Hf<sub>5</sub>Ru<sub>6</sub>Sn (Immm, No. 71) was studied in PET-MAD-S 1.6 (machine-learned potential), where its volume equals 16.8 A^3/atom. BaPdSe<sub>2</sub> (Cmcm, No. 63) was studied in r2SCAN meta-GGA, where its volume equals 28.8 A^3/atom. Within r²SCAN+SOC, Au<sub>3</sub>La<sub>4</sub>Ru (Pmm2, No. 25) is found to have a volume of 26.5 A^3/atom. BaZrAs2O8 (C2/m) was studied in DFT (PBEsol), where its volume equals 16.1 A^3/atom. Pd<sub>8</sub>Ti (I4/mmm, No. 139) was studied in MACE-MPA-0 (machine-learned potential), where its volume equals 15.3 A^3/atom. Nb<sub>5</sub>S<sub>4</sub> (I4/m, No. 87) was studied in DFT (PBEsol), where its volume equals 16.8 A^3/atom. Within SevenNet-0 (machine-learned potential), CdGe<sub>4</sub>N<sub>8</sub>Zn<sub>3</sub> (P1, No. 1) is found to have a volume of 12.2 A^3/atom. Within PET-MAD-S 1.6 (machine-learned potential), Ga<sub>5</sub>Ru<sub>2</sub>Sr (C2/m, No. 12) is found to have a volume of 19.1 A^3/atom. Si<sub>2</sub>V<sub>2</sub>W (P4/mbm, No. 127) was studied in DFT (PBEsol), where its volume equals 13.2 A^3/atom. Fr<sub>2</sub>MgSSe (Ima2, No. 46) was studied in DFT (PBEsol), where its volume equals 35.7 A^3/atom. GePt<sub>2</sub>Se<sub>2</sub>Sn (P2<sub>1</sub>, No. 4) was studied in HSE06 hybrid DFT, where its volume equals 19.5 A^3/atom. CoAgAl2 (Fm-3m) was studied in DFT (PBEsol), where its volume equals 13.5 A^3/atom. Within PET-OMat-S (machine-learned potential), CePdCd (P-62m) is found to have a volume of 23.1 A^3/atom. Al<sub>3</sub>Nb<sub>2</sub>Pt (R-3m, No. 166) was studied in DFT (PBEsol), where its volume equals 15.5 A^3/atom. AsRuS (P2<sub>1</sub>, No. 4) was studied in PET-OMAD-S (machine-learned potential), where its volume equals 16.0 A^3/atom. S<sub>5</sub>Se<sub>5</sub>Sn<sub>4</sub>Ti (Cm, No. 8) was studied in rVV10, where its volume equals 24.8 A^3/atom. Within MACE-MPA-0+D3(BJ) (machine-learned potential), Ga<sub>4</sub>SSb<sub>2</sub>Sn (Fmm2, No. 42) is found to have a volume of 26.7 A^3/atom. Within r2SCAN meta-GGA, orthorhombic perovskite zinc metagermanate is found to have a volume of 9.3 A^3/atom. Within r2SCAN meta-GGA, Hf<sub>3</sub>N<sub>5</sub>Ti<sub>2</sub> (I4/mmm, No. 139) is found to have a volume of 10.9 A^3/atom. Within N12, Ni<sub>3</sub>Zr<sub>2</sub> (Cmce, No. 64) is found to have a volume of 15.0 A^3/atom. InSe<sub>4</sub>Sn<sub>2</sub> (I-42d, No. 122) was studied in r2SCAN meta-GGA, where its volume equals 28.7 A^3/atom. AlBa<sub>4</sub>GaIr<sub>2</sub> (Pm, No. 6) was studied in PET-OMAD-S (machine-learned potential), where its volume equals 36.9 A^3/atom. Ge<sub>2</sub>HfO<sub>8</sub>Zr (Imm2, No. 44) was studied in SevenNet-0 (machine-learned potential), where its volume equals 11.4 A^3/atom. PPtS (P2<sub>1</sub>3, No. 198) was studied in r2SCAN meta-GGA, where its volume equals 16.7 A^3/atom.